DFT results

r²SCAN gives (In, La) co-doped layered hexagonal AlN with 4.17% In and 4.17% La on the cation sites, layers held flat (stress-free, one quasi-random Al44In2La2N48 cell) (remark: not checked against measurements) a total energy difference with respect to the wurtzite phase of 283.3 meV per formula unit. LDA predicts that zinc blende ZnS with Cd on 16.7% of the cation sites (stress-free, one quasi-random Zn40Cd8S48 cell) (remark: not checked against measurements) has a total energy difference with respect to the wurtzite phase of -5.8 meV per formula unit. r²SCAN+rVV10 gives phosphorus-substituted Al₀.₆₇Sc₀.₃₃N in the layered hexagonal structure held planar, with 4.17% of anion sites occupied by P (stress-free, one quasi-random Al32Sc16P2N46 cell) (remark: not checked against measurements) a total energy difference with respect to the wurtzite phase of 148.7 meV per formula unit. PBEsol gives rs-GaN with 16.7 cation% Be and 16.7 cation% Hf (stress-free, one quasi-random Ga32Be8Hf8N48 cell) (remark: the same calculation in r2SCAN+rVV10 missed its lab check) a total energy difference with respect to the wurtzite phase of 525.2 meV per formula unit. PBEsol predicts that (B, La) co-doped layered hexagonal AlN with 4.17% B and 4.17% La on the cation sites, layers held flat (stress-free, one quasi-random Al44B2La2N48 cell) (remark: not checked against measurements) has a total energy difference with respect to the wurtzite phase of 262.7 meV per formula unit. LDA predicts that layered hexagonal (held flat) ZnO with Na on 8.33% of the cation sites and Al on 8.33% of the cation sites (stress-free, one quasi-random Zn40Na4Al4O48 cell) (remark: not checked against measurements) has a total energy difference with respect to the wurtzite phase of 71.4 meV per formula unit. r²SCAN+rVV10 predicts that zinc blende AlN with As on 8.33% of the anion sites (stress-free, Al48N44As4 cell) (remark: not checked against measurements) has a total energy difference with respect to the wurtzite phase of 44.3 meV per formula unit. HSE06 on r²SCAN+rVV10 geometries predicts that rs-AlN with 6.25 cation% Mg and 2.08 cation% W (stress-free, one quasi-random Al44Mg3WN48 cell) (remark: the same calculation in r2SCAN+rVV10 missed its lab check) has a total energy difference with respect to the wurtzite phase of 237.9 meV per formula unit. LDA gives rs-AlN with 4.17 cation% Be and 4.17 cation% Zr (stress-free, one quasi-random Al44Be2Zr2N48 cell) (remark: the same calculation in r2SCAN+rVV10 missed its lab check) a total energy difference with respect to the wurtzite phase of 199.0 meV per formula unit. HSE06 on r²SCAN+rVV10 geometries predicts that Mg-Ta codoped zincblende GaN with 4.17% and 2.08% of the cations replaced, respectively (stress-free, one quasi-random Ga45Mg2TaN48 cell) (remark: not checked against measurements) has a total energy difference with respect to the wurtzite phase of 30.9 meV per formula unit. LDA predicts that zinc blende ZnO with Na on 16.7% of the cation sites and Y on 16.7% of the cation sites (stress-free, one quasi-random Zn32Na8Y8O48 cell) (remark: not checked against measurements) has a total energy difference with respect to the wurtzite phase of 28.8 meV per formula unit. r²SCAN+rVV10 gives Mg-doped layered hexagonal ZnS (33.3% of cation sites, layers held flat) (stress-free, one quasi-random Zn32Mg16S48 cell) (remark: not checked against measurements) a total energy difference with respect to the wurtzite phase of 253.4 meV per formula unit. r²SCAN+rVV10 gives rock salt Zn0.67Mg0.33O with In on 12.5% of the cation sites and compensating vacancies on 6.25% of the cation sites (stress-free, one quasi-random Zn23Mg16In6O48 cell) (remark: this method missed its lab check) a total energy difference with respect to the wurtzite phase of -82.1 meV per formula unit. LDA predicts that zinc-blende-type ZnO alloyed with Ga, with cation-site fractions of 8.33% Ga and 4.17% compensating vacancies (stress-free, one quasi-random Zn42Ga4O48 cell) (remark: not checked against measurements) has a total energy difference with respect to the wurtzite phase of 17.1 meV per formula unit. r²SCAN+rVV10 gives hexagonal AlN (layered, basal planes fixed flat) with 6.25% Ca cation-site occupancy and a compensating N-site vacancy fraction of 2.08% (stress-free, one quasi-random Al45Ca3N47 cell) (remark: not checked against measurements) a total energy difference with respect to the wurtzite phase of 181.0 meV per formula unit. PBEsol gives (Mg, Si) co-doped layered hexagonal Al₀.₇₅Sc₀.₂₅N with 4.17% Mg and 4.17% Si on the cation sites, layers held flat (stress-free, one quasi-random Al32Sc12Si2Mg2N48 cell) (remark: not checked against measurements) a total energy difference with respect to the wurtzite phase of 78.4 meV per formula unit.